Computed values

Q: What does DD-r2SCAN give for the point defect Re_{i} in Si (lowest-energy configuration for each charge state)?
A: The relaxation volume in charge state +1 with the Fermi level at the valence band maximum is 1.9 Å³, the relaxation volume (charge state +1, electron reservoir at the CBM) is -0.8 Å³, the rate of change of the formation energy with equibiaxial tensile strain in (001), charge +1, Fermi level at the top of the valence band is -15 meV/% and the dE_f/dε (uniaxial stress ∥ [110], tensile ε > 0, q = +1, E_F = E_VBM) is -7 meV/%.

Task: estimate the r²SCAN result for interstitial Pt in 4H-SiC (space group P63mc) (in the lowest form on its migration path) (remark: a rival form or path lies close; not checked against measurements).
Answer: relaxation volume in charge state +2 with the Fermi level at the valence band maximum 23.9 Å³ and relaxation volume (charge state +2, electron reservoir at the CBM) 24.6 Å³

Q: What does GGA-PBEsol give for the point defect Ag_{i} in orthorhombic HfO2 (space group Pca21, No. 29) (most stable configuration on the diffusion path) (remark: a rival form or path lies close; not checked against measurements)?
A: The relaxation volume in charge state 0 is 17.0 Å³.